Computed values

the orthorhombic ordered Si₀.₅Ge₀.₅(100) surface (Pmna) (7.9 Å slab, dangling bonds saturated with H) was studied in DFT (LDA), where its conduction band minimum below the vacuum level equals 3.67 eV. A sheet of SnPt₂S₂Te₂Se₂ was studied in DFT (LDA), where its conduction band minimum below the vacuum level equals 4.48 eV. Within r2SCAN+rVV10, monoclinic BiSbTe₃ (P2/m) (remark: doubtful: it includes the strain energy of another functional's geometry) is found to have a formation energy of -0.19 eV atom⁻¹. A sheet of MoSeTe (P-3m1) (1 layer) was studied in rev-vdW-DF2, where its cleavage energy Ecl equals 0.37 J/m^2. Within DFT (r2SCAN), the rock-salt TiN(001) surface (6.3 Å thick) (remark: doubtful: it includes the strain energy of another functional's geometry) is found to have a surface formation energy of 1.38 J/m^2. Within rev-vdW-DF2, trigonal Sb₂S₃ (P-3m1) is found to have a calculated direct gap Eg,dir of 0.342 eV. In experiments on Sb2S3 (Pnma), the smallest direct gap is 1.72 eV (single crystal, direct, optical absorption). orthorhombic RuPt₃ (Imm2) was studied in SevenNet-0 (machine-learned potential), where its alloy formation energy referenced to the P63/mmc phases of ruthenium and platinum equals 76.21 meV atom⁻¹. The (001) surface of rock-salt AgCl (Fm-3m) (16.3 Å film) was studied in DFT-PBEsol, where its surface formation energy equals 0.20 J/m^2. Within BLYP, the (11-20) surface of TaNbN (P3m1) (7.8 Å film) is found to have a work function φ of 2.90 eV. The (11-20) surface of KNaGe7 (P3m1) (12.6 Å film) was studied in DFT-PBE, where its DOS within ~0.2 eV of EF equals 0.259 states/eV per atom. Within PET-OMat-S+D3(BJ) (machine-learned potential), the delafossite CuInO₂(10-10) surface (3.8 Å thick) is found to have a surface formation energy of 1.41 J/m^2. Within DFT-PBE, Mo_Ta in cubic Be₂Ta (Fd-3m) (1 out of 8) is found to have a DOS within ~0.4 eV of EF of 0.594 states/eV per atom. Within WC, the tetragonal InBi(100) surface (P4/nmm) (12.2 Å thick) (remark: doubtful: it includes the strain energy of another functional's geometry) is found to have a surface formation energy of 0.49 J/m^2. the cubic Li₂AgAl(110) surface (F-43m) (4.4 Å thick) was studied in DFT-PBE (remark: doubtful: it includes the strain energy of another functional's geometry), where its surface formation energy equals 0.80 J/m^2. the monoclinic InSn(010) surface (C2/m) (4.9 Å thick) was studied in optB88-vdW (remark: doubtful: the k-mesh, or the interpolation on it, may be too coarse), where its DOS within ~0.2 eV of EF equals 0.527 states/eV per atom. Within HSE06@PBE, V_Mo⁰ (site 3 of 3) in monoclinic ordered W₀.₂₅Mo₀.₇₅S₀.₇₅Te₁.₂₅ (Cm) (simulation box of 24 atoms) is found to have a calculated widest band gap in the vicinity of the Fermi level of 0.685 eV and a calculated occupied-unoccupied gap of 0.685 eV. Pb_Ga in trigonal ordered In₀.₇₅Ga₀.₂₅N (P3m1) (1 out of 4) was studied in PBE+D3 (remark: doubtful: it includes the strain energy of another functional's geometry), where its ΔE_sub equals 2.34 eV. Fe_Mn in tetragonal MnZnS₂ (P4/mmm) (1 out of 8) was studied in DFT (r2SCAN), where its DOS within ~0.4 eV of EF equals 0.251 states/eV per atom, its DOS spin polarization near EF equals -5.04 %, its total magnetization of the cell equals 35.56 μB and its max. atomic spin moment ms equals 4.102 μB. the monoclinic Fe₄Ni(100) surface (C2/m) (17.2 Å thick) was studied in DFT-PBEsol, where its DOS within ~0.2 eV of EF equals 1.129 states/eV per atom, its DOS spin polarization near EF equals -32.28 % and its max. atomic spin moment ms equals 2.740 μB. A sheet of monoclinic ordered WS₁.₅Se₀.₅ (Pm) (2L) was studied in PBE+D3(BJ), where its cleavage energy Ecl equals 0.59 J/m^2. the orthorhombic Cd₃S₂Se(010) surface (Imm2) (6.3 Å thick) was studied in HSE06@PBE, where its ionisation energy equals 6.27 eV. Within DFT (r2SCAN), the α-cristobalite SiO₂(001) surface (P4₁2₁2) (8.8 Å thick) (remark: doubtful: it includes the strain energy of another functional's geometry) is found to have a surface formation energy of 2.18 J/m^2. In experiments on SiO2 (phase not stated), the mean surface energy is 0.287 J/m². trigonal WSSe (P-3m1) was studied in PET-OMat-S (machine-learned potential) (remark: doubtful: it includes the strain energy of another functional's geometry), where its formation energy equals -0.65 eV atom⁻¹. Within SevenNet-l3i5 (machine-learned potential), monoclinic AlNbO₄ (C2/m) is found to have a formation energy of -2.76 eV atom⁻¹.